Q: What does rev-vdW-DF2 give for BiS2 (C2/m)?
A: The E$_{f}$ is -0.4 eV atom⁻¹.

Task: estimate the r2SCAN+rVV10 result for Mn$_{3}$Cu$_{4}$Ge$_{2}$ (P$\bar{6}$2m) (remark: doubtful: it includes the strain energy of another functional's geometry).
Answer: E$_{f}$ -0.1 eV atom⁻¹

Q: What does PET-MAD-S 1.6 (machine-learned potential) give for MgZr$_{2}$ScRu$_{2}$ (I4mm)?
A: The E$_{f}$ is -0.5 eV atom⁻¹.

Task: estimate the PET-OMAD-S (machine-learned potential) result for Ag2HgGeS3Te (Cm).
Answer: E$_{f}$ -0.2 eV atom⁻¹

Task: estimate the LDA result for Mg2RhAl3 (R-3m) (remark: doubtful: it includes the strain energy of another functional's geometry).
Answer: E$_{f}$ -0.4 eV atom⁻¹

Q: What does optB88-vdW give for a 2D sheet of Sn$_{4}$PtS$_{8}$Se$_{2}$ (Cm) (1 ML)?
A: The E$_{f}$ is -0.4 eV atom⁻¹.

Q: What does AM05 give for TaV$_{3}$Fe$_{4}$P$_{4}$ (Pm) (remark: doubtful: it includes the strain energy of another functional's geometry)?
A: The E$_{f}$ is -1.0 eV atom⁻¹.

Q: What does WC give for ordered K$_{3}$Zn$_{0.5}$Cd$_{0.5}$H$_{5}$ (I$\bar{4}$2m) (remark: doubtful: it includes the strain energy of another functional's geometry)?
A: The E$_{f}$ is -0.2 eV atom⁻¹.